{"compound": "Ba2FeTaO6", "space_group": "P4/mmm", "method": "DFT-LDA", "net magnetic moment [μB per atom]": 0.36}
{"compound": "VNb2TaO8", "space_group": "P2/m", "system": "+1% uniaxial strain along [100]", "method": "DFT (PBE)", "remark": "doubtful", "net magnetic moment [μB per atom]": 0.01}
{"compound": "CdCoO2", "space_group": "P-4m2", "system": "+1% uniaxial strain along [110]", "method": "LAK", "net magnetic moment [μB per atom]": 0.00}
{"compound": "BaMnSO2", "space_group": "P4/mmm", "method": "DFT (PBE)", "net magnetic moment [μB per atom]": 0.00}
{"compound": "CuGaO2", "space_group": "P3m1", "method": "PBE+D3", "net magnetic moment [μB per atom]": 0.05}
{"compound": "MnFePtPd", "space_group": "Cmmm", "method": "LDA (VWN)", "net magnetic moment [μB per atom]": 1.74}
{"compound": "Cs2Ni4O7", "space_group": "P-31m", "method": "r2SCAN meta-GGA", "net magnetic moment [μB per atom]": 0.00}
{"compound": "L12 Pd3Fe", "space_group": "Pm-3m", "method": "r2SCAN meta-GGA", "net magnetic moment [μB per atom]": 1.10, "lab value": "saturation moment per atom = 1.06 μB (Cu3Au type, 300 K)"}
{"compound": "Co4NiPtCu2", "space_group": "P2/m", "method": "DFT-LDA", "net magnetic moment [μB per atom]": 0.87}
{"compound": "ordered Na0.5Li0.5MnTe2", "space_group": "Pm", "method": "LAK", "net magnetic moment [μB per atom]": 1.00}
{"compound": "honeycomb sodium iridate", "system": "-2.4% [010] uniaxial strain", "method": "DFT (PBEsol)", "net magnetic moment [μB per atom]": 0.17}
{"compound": "FeCoB2", "space_group": "P21/m", "system": "+4.5% [001] uniaxial strain", "method": "r2SCAN meta-GGA", "net magnetic moment [μB per atom]": 0.33}
{"compound": "Ba2RuNbO6", "space_group": "P4/mmm", "system": "+3% (001) biaxial strain, out-of-plane dimension fixed", "method": "DFT (PBE)", "net magnetic moment [μB per atom]": 0.14}
{"compound": "double perovskite Sr2CoReO6", "method": "PBE+U", "net magnetic moment [μB per atom]": 0.00}
{"compound": "LuNiCd3", "space_group": "Pm-3m", "method": "DFT (PBE)", "net magnetic moment [μB per atom]": 0.00}
{"compound": "Co2ReGa", "space_group": "Fm-3m", "method": "MS2", "net magnetic moment [μB per atom]": 0.95}